Computed values

| Crystal | Symmetry | System | Method | Remark | Result |
|---|---|---|---|---|---|
| monoclinic Na₃SiSe₄ | #14 | Na vacancy defect, atomic position 4e: 0.43, 0.61, 0.48 | r2SCAN+rVV10 with HSE06 band edges | further charges may be stable | acceptor ionization energy (-/0) 1.00 eV; (-/0) acceptor level below the conduction band 1.74 eV |
| Zn₂SiO₄ phase II | - | Si vacancy defect | hybrid DFT (HSE06) | further charges may be stable | (4-/2-) transition level above the valence band 4.04 eV; (4-/2-) transition level below the conduction band 0.69 eV |